amorphous oxide with a metal composition of In:Ga:Zn = 3:2:1, O atom (bonded to 1 In, 2 Ga and 1 Zn; to 1 In and 2 Ga without the defect; 2.99 Å from the defect) at an O vacancy holding one H (charge -1; as H on metal; the missing O was bonded to 2 In and 1 Zn; nearest metals In at 2.0 Å, Zn at 2.3 Å, In at 2.5 Å, Ga at 2.8 Å and Ga at 3.4 Å); r2SCAN (remark: not checked against measurements; a learned potential made the glass; it may ionize in a larger cell; metals trap two of the electrons, and in HSE06 such forms are almost never as stable as charge +1; without the cell's charged background, about 0.2 eV higher per unit of positive charge; with the core hole its sign may differ); initial-state chemical shift of the O 1s binding energy from its mean in the defect-free film: 0.58 eV; initial-state O 1s core-level binding energy shift relative to the same atom in the defect-free structure: 0.12 eV
amorphous In-Zn-O with In:Zn = 5:1, O atom (bonded to 4 In; 2.62 Å from the defect) at interstitial H (charge +1; as a hydroxyl; nearest metals In at 2.4 Å, In at 2.5 Å, In at 2.6 Å, In at 2.8 Å and In at 3.3 Å); r2SCAN (remark: not checked against measurements; a learned potential made the glass; without the cell's charged background, about 0.2 eV higher per unit of positive charge; with the core hole its sign may differ); initial-state chemical shift of the O 1s binding energy from its mean in the defect-free film: 0.06 eV; initial-state O 1s core-level binding energy shift relative to the same atom in the defect-free structure: -0.02 eV
underdense amorphous InGaZnO4 of density 4.75 g/cm³, O atom (bonded to 2 Ga and 1 Zn; 2.74 Å from the defect) at an O vacancy (charge 0; the missing O was bonded to 2 Ga and 1 Zn; nearest metals Zn at 1.3 Å, Ga at 1.6 Å, Ga at 1.7 Å, Ga at 3.5 Å and In at 3.8 Å); r2SCAN (remark: not checked against measurements; a learned potential made the glass; with the core hole its sign may differ); initial-state chemical shift of the O 1s binding energy from its mean in the defect-free film: 0.19 eV; initial-state O 1s core-level binding energy shift relative to the same atom in the defect-free structure: 0.06 eV
amorphous oxide with a metal composition of In:Ga:Zn = 1:1:2, O atom (bonded to 1 In, 1 Ga and 1 Zn; 3.05 Å from the defect) at an O vacancy (charge 0; the missing O was bonded to 2 Ga and 1 Zn; nearest metals Ga at 1.6 Å, Ga at 1.6 Å, Zn at 2.4 Å, Zn at 3.2 Å and Zn at 3.6 Å); r2SCAN (remark: not checked against measurements; a learned potential made the glass; with the core hole its sign may differ); initial-state chemical shift of the O 1s binding energy from its mean in the defect-free film: -0.23 eV; initial-state O 1s core-level binding energy shift relative to the same atom in the defect-free structure: -0.04 eV
amorphous oxide with a metal composition of In:Ga:Zn = 1:2:1, O atom (bonded to 1 In and 2 Ga; 3.50 Å from the defect) at an O vacancy holding one H (charge +1; as H on metal; the missing O was bonded to 1 In, 2 Ga and 1 Zn; nearest metals Ga at 1.8 Å, Ga at 2.1 Å, In at 2.2 Å, Zn at 2.4 Å and Zn at 3.6 Å); r2SCAN (remark: not checked against measurements; a learned potential made the glass; without the cell's charged background, about 0.2 eV higher per unit of positive charge; with the core hole its sign may differ); initial-state chemical shift of the O 1s binding energy from its mean in the defect-free film: 0.50 eV; initial-state O 1s core-level binding energy shift relative to the same atom in the defect-free structure: 0.17 eV
amorphous Ga-Zn-O with Ga:Zn = 5:1, O atom (bonded to 3 Ga; 3.05 Å from the defect) (the lower in shift of 2 such) at an O vacancy holding one H (charge +1; as H on metal; the missing O was bonded to 2 Ga and 2 Zn; nearest metals Ga at 1.9 Å, Zn at 2.0 Å, Zn at 2.3 Å, Ga at 2.4 Å and Ga at 3.2 Å); r2SCAN (remark: not checked against measurements; a learned potential made the glass; without the cell's charged background, about 0.2 eV higher per unit of positive charge; with the core hole its sign may differ); initial-state chemical shift of the O 1s binding energy from its mean in the defect-free film: 0.21 eV; initial-state O 1s core-level binding energy shift relative to the same atom in the defect-free structure: 0.43 eV
amorphous In-Zn-O with In:Zn = 1:3, O atom (bonded to 2 In and 2 Zn; 3.51 Å from the defect) at interstitial H (charge -1; as H on metal; nearest metals Zn at 1.6 Å, Zn at 1.7 Å, In at 2.7 Å, Zn at 2.7 Å and In at 2.8 Å); r2SCAN (remark: not checked against measurements; a learned potential made the glass; usually not the lowest form at this charge; without the cell's charged background, about 0.2 eV higher per unit of positive charge; with the core hole its sign may differ); initial-state chemical shift of the O 1s binding energy from its mean in the defect-free film: -0.03 eV; initial-state O 1s core-level binding energy shift relative to the same atom in the defect-free structure: -0.08 eV
amorphous oxide with a metal composition of In:Ga:Zn = 4:1:1, O atom (bonded to 3 In; 3.88 Å from the defect) at an O vacancy holding two H (charge +2; as one H on metal and a hydroxyl; the missing O was bonded to 2 In, 1 Ga and 1 Zn; nearest metals In at 1.6 Å, Ga at 2.4 Å, In at 2.5 Å, Zn at 2.8 Å and In at 3.7 Å); r2SCAN (remark: not checked against measurements; a learned potential made the glass; without the cell's charged background, about 0.2 eV higher per unit of positive charge; with the core hole its sign may differ); initial-state chemical shift of the O 1s binding energy from its mean in the defect-free film: 0.13 eV; initial-state O 1s core-level binding energy shift relative to the same atom in the defect-free structure: 0.62 eV
amorphous In-Ga-Zn oxide (In:Ga:Zn = 1:4:1), O atom (bonded to 1 In and 3 Ga; to 1 In and 2 Ga without the defect; 2.43 Å from the defect) at an O vacancy holding one H (charge +1; as H on metal; the missing O was bonded to 3 Ga; nearest metals Ga at 1.8 Å, Ga at 2.0 Å, Ga at 2.2 Å, Ga at 3.1 Å and Zn at 3.1 Å); r2SCAN (remark: not checked against measurements; a learned potential made the glass; without the cell's charged background, about 0.2 eV higher per unit of positive charge; with the core hole its sign may differ); initial-state chemical shift of the O 1s binding energy from its mean in the defect-free film: 0.03 eV; initial-state O 1s core-level binding energy shift relative to the same atom in the defect-free structure: 0.51 eV
amorphous In-Ga-Zn oxide (In:Ga:Zn = 1:3:6), O atom (neighbours Zn at 1.97 Å (which has 4 O), Zn at 2.00 Å (4 O), In at 2.03 Å (5 O); 2.81 Å from the defect) at an O vacancy (charge 0; the missing O was bonded to 1 In, 2 Ga and 1 Zn; nearest metals Ga at 1.6 Å, Ga at 1.7 Å, Zn at 1.8 Å, In at 2.8 Å and Ga at 3.2 Å); r2SCAN (remark: not checked against measurements; a learned potential made the glass; with the core hole its sign may differ); initial-state chemical shift of the O 1s binding energy from its mean in the defect-free film: -0.36 eV; initial-state O 1s core-level binding energy shift relative to the same atom in the defect-free structure: 0.25 eV
amorphous oxide with a metal composition of In:Ga:Zn = 2:2:1, O atom (bonded to 2 Ga and 2 Zn; 2.81 Å from the defect) at interstitial H (charge -1; as a hydroxyl; nearest metals Zn at 2.4 Å, In at 2.7 Å, In at 2.8 Å, Ga at 2.9 Å and In at 3.1 Å); r2SCAN (remark: not checked against measurements; a learned potential made the glass; metals trap two of the electrons, and in HSE06 such forms are almost never as stable as charge +1; without the cell's charged background, about 0.2 eV higher per unit of positive charge; with the core hole its sign may differ); initial-state chemical shift of the O 1s binding energy from its mean in the defect-free film: 1.07 eV; initial-state O 1s core-level binding energy shift relative to the same atom in the defect-free structure: -0.09 eV
amorphous oxide with a metal composition of In:Ga:Zn = 2:1:2, O atom (bonded to 3 In; 3.89 Å from the defect) at an O vacancy holding one H (charge -1; as H on metal; the missing O was bonded to 1 In, 1 Ga and 1 Zn; nearest metals Ga at 1.8 Å, Zn at 2.0 Å, In at 2.5 Å, Zn at 3.0 Å and Zn at 3.3 Å); r2SCAN (remark: not checked against measurements; a learned potential made the glass; it may ionize in a larger cell; metals trap two of the electrons, and in HSE06 such forms are almost never as stable as charge +1; includes a lasting rearrangement of the glass; without the cell's charged background, about 0.2 eV higher per unit of positive charge; with the core hole its sign may differ); initial-state chemical shift of the O 1s binding energy from its mean in the defect-free film: -0.53 eV; initial-state O 1s core-level binding energy shift relative to the same atom in the defect-free structure: 0.17 eV
amorphous oxide with a metal composition of In:Ga:Zn = 5:1:3, O atom (bonded to 4 In; 2.54 Å from the defect) at an O vacancy holding two H (charge +2; as one H on metal and a hydroxyl; the missing O was bonded to 3 In and 1 Zn; nearest metals In at 2.0 Å, In at 2.5 Å, In at 2.6 Å, Zn at 2.6 Å and In at 3.6 Å); r2SCAN (remark: not checked against measurements; a learned potential made the glass; without the cell's charged background, about 0.2 eV higher per unit of positive charge; with the core hole its sign may differ); initial-state chemical shift of the O 1s binding energy from its mean in the defect-free film: 0.12 eV; initial-state O 1s core-level binding energy shift relative to the same atom in the defect-free structure: 0.06 eV
amorphous In-Ga-O with In:Ga = 1:5, O atom (bonded to 1 In and 2 Ga; 3.80 Å from the defect) at an O vacancy holding one H (charge -1; as H on metal; the missing O was bonded to 3 Ga; nearest metals Ga at 2.1 Å, Ga at 2.2 Å, Ga at 2.3 Å, Ga at 3.1 Å and Ga at 3.7 Å); r2SCAN (remark: not checked against measurements; a learned potential made the glass; metals trap two of the electrons, and in HSE06 such forms are almost never as stable as charge +1; includes a lasting rearrangement of the glass; without the cell's charged background, about 0.2 eV higher per unit of positive charge; with the core hole its sign may differ); initial-state chemical shift of the O 1s binding energy from its mean in the defect-free film: -0.82 eV; initial-state O 1s core-level binding energy shift relative to the same atom in the defect-free structure: -0.57 eV
amorphous oxide with a metal composition of In:Ga:Zn = 3:1:2, O atom (bonded to 3 In; 3.54 Å from the defect) at an O vacancy (charge +2; the missing O was bonded to 1 In, 1 Ga and 2 Zn; nearest metals Zn at 2.0 Å, Zn at 2.3 Å, In at 2.6 Å, Ga at 2.6 Å and In at 3.3 Å); r2SCAN (remark: not checked against measurements; a learned potential made the glass; without the cell's charged background, about 0.2 eV higher per unit of positive charge; with the core hole its sign may differ); initial-state chemical shift of the O 1s binding energy from its mean in the defect-free film: -0.43 eV; initial-state O 1s core-level binding energy shift relative to the same atom in the defect-free structure: 0.00 eV
amorphous In-Ga-O with In:Ga = 1:2, O atom (bonded to 2 In and 1 Ga; 2.73 Å from the defect) at an O vacancy (charge 0; the missing O was bonded to 2 In and 1 Ga; nearest metals Ga at 1.6 Å, In at 1.9 Å, In at 2.4 Å, Ga at 3.0 Å and Ga at 3.4 Å); r2SCAN (remark: not checked against measurements; a learned potential made the glass; with the core hole its sign may differ); initial-state chemical shift of the O 1s binding energy from its mean in the defect-free film: 0.00 eV; initial-state O 1s core-level binding energy shift relative to the same atom in the defect-free structure: -0.12 eV
amorphous In-Ga-Zn oxide (In:Ga:Zn = 1:1:4), O atom (bonded to 1 In, 1 Ga and 1 Zn; 1.72 Å from the defect) at interstitial H (charge -1; as a hydroxyl; nearest metals Zn at 2.4 Å, Zn at 2.6 Å, Zn at 2.6 Å, Ga at 2.7 Å and In at 2.7 Å); r2SCAN (remark: not checked against measurements; a learned potential made the glass; the structure isn't a minimum in HSE06; it may ionize in a larger cell; metals trap two of the electrons, and in HSE06 such forms are almost never as stable as charge +1; without the cell's charged background, about 0.2 eV higher per unit of positive charge; with the core hole its sign may differ); initial-state chemical shift of the O 1s binding energy from its mean in the defect-free film: 0.08 eV; initial-state O 1s core-level binding energy shift relative to the same atom in the defect-free structure: 0.43 eV
amorphous In-Ga-O with In:Ga = 3:1, O atom (bonded to 3 In and 1 Ga; 2.82 Å from the defect) at an O vacancy (charge 0; the missing O was bonded to 3 In and 1 Ga; nearest metals In at 1.9 Å, In at 2.2 Å, In at 2.5 Å, Ga at 3.1 Å and Ga at 3.5 Å); r2SCAN (remark: not checked against measurements; a learned potential made the glass; it may ionize in a larger cell; includes a lasting rearrangement of the glass; with the core hole its sign may differ); initial-state chemical shift of the O 1s binding energy from its mean in the defect-free film: 0.10 eV; initial-state O 1s core-level binding energy shift relative to the same atom in the defect-free structure: -0.19 eV
amorphous In-Zn oxide (In:Zn = 1:1), O atom (bonded to 3 In and 1 Zn; 3.07 Å from the defect) at interstitial H (charge -1; as H on metal; nearest metals In at 1.7 Å, In at 1.9 Å, In at 2.7 Å, In at 2.8 Å and In at 3.4 Å); r2SCAN (remark: not checked against measurements; a learned potential made the glass; usually not the lowest form at this charge; without the cell's charged background, about 0.2 eV higher per unit of positive charge; with the core hole its sign may differ); initial-state chemical shift of the O 1s binding energy from its mean in the defect-free film: 0.10 eV; initial-state O 1s core-level binding energy shift relative to the same atom in the defect-free structure: 0.26 eV
am-Ga2O3, O atom (bonded to 3 Ga; 3.01 Å from the defect) at an O vacancy holding one H (charge +1; as H on metal; the missing O was bonded to 3 Ga; nearest metals Ga at 1.7 Å, Ga at 1.9 Å, Ga at 2.5 Å, Ga at 3.1 Å and Ga at 3.5 Å); r2SCAN (remark: not checked against measurements; a learned potential made the glass; without the cell's charged background, about 0.2 eV higher per unit of positive charge; with the core hole its sign may differ); initial-state chemical shift of the O 1s binding energy from its mean in the defect-free film: -0.02 eV; initial-state O 1s core-level binding energy shift relative to the same atom in the defect-free structure: 0.15 eV
amorphous oxide with a metal composition of In:Ga:Zn = 5:1:6, O atom (neighbours Zn at 1.97 Å (which has 4 O), Zn at 2.04 Å (4 O), In at 2.13 Å (4 O), In at 2.27 Å (6 O); 2.62 Å from the defect) at an O vacancy holding one H (charge +1; as H on metal; the missing O was bonded to 1 In, 1 Ga and 1 Zn; nearest metals Ga at 1.8 Å, In at 2.0 Å, Zn at 2.8 Å, In at 3.4 Å and Zn at 3.7 Å); r2SCAN (remark: not checked against measurements; a learned potential made the glass; without the cell's charged background, about 0.2 eV higher per unit of positive charge; with the core hole its sign may differ); initial-state chemical shift of the O 1s binding energy from its mean in the defect-free film: 0.23 eV; initial-state O 1s core-level binding energy shift relative to the same atom in the defect-free structure: 0.34 eV
amorphous In2O3, O atom (bonded to 4 In; 3.35 Å from the defect) at an O vacancy (charge 0; the missing O was bonded to 3 In; nearest metals In at 1.7 Å, In at 2.0 Å, In at 2.6 Å, In at 3.8 Å and In at 3.8 Å); r2SCAN (remark: not checked against measurements; a learned potential made the glass; it may ionize in a larger cell; with the core hole its sign may differ); initial-state chemical shift of the O 1s binding energy from its mean in the defect-free film: 0.40 eV; initial-state O 1s core-level binding energy shift relative to the same atom in the defect-free structure: 0.00 eV
amorphous oxide with a metal composition of In:Ga:Zn = 2:3:1, O atom (bonded to 2 In, 1 Ga and 1 Zn; 3.94 Å from the defect) at an O vacancy (charge 0; the missing O was bonded to 1 In and 2 Ga; nearest metals Ga at 1.4 Å, Ga at 1.7 Å, In at 2.3 Å, Ga at 3.5 Å and Zn at 3.6 Å); r2SCAN (remark: not checked against measurements; a learned potential made the glass; with the core hole its sign may differ); initial-state chemical shift of the O 1s binding energy from its mean in the defect-free film: -0.01 eV; initial-state O 1s core-level binding energy shift relative to the same atom in the defect-free structure: 0.12 eV
amorphous oxide with a metal composition of In:Ga:Zn = 2:1:1, O atom (bonded to 4 In; 3.69 Å from the defect) at interstitial H (charge -1; as a hydroxyl; nearest metals In at 2.8 Å, In at 2.8 Å, In at 2.9 Å, In at 3.0 Å and In at 3.1 Å); r2SCAN (remark: not checked against measurements; a learned potential made the glass; it may ionize in a larger cell; metals trap two of the electrons, and in HSE06 such forms are almost never as stable as charge +1; includes a lasting rearrangement of the glass; without the cell's charged background, about 0.2 eV higher per unit of positive charge; with the core hole its sign may differ); initial-state chemical shift of the O 1s binding energy from its mean in the defect-free film: -0.05 eV; initial-state O 1s core-level binding energy shift relative to the same atom in the defect-free structure: -0.47 eV